First-principles data

When a fluorine-for-oxygen substitution neighboring a vacancy on the indium sublattice in bixbyite In2O3 (Ia-3) (charge -1, spin 1/2, on the In site with 6 O at a mean 2.19 Å, about C1 symmetry, nucleus: In with 6 O at 2.08 to 2.22 Å, 2.17 Å from the atom with the most spin) is calculated with HSE06 (remark: this charge is never the stable one; the isotropic part lacks core polarization), the Fermi contact hyperfine parameter a of ¹¹⁵In is -105 MHz and the b(¹¹⁵In) (A∥ = a + 2b) is -3.01 MHz.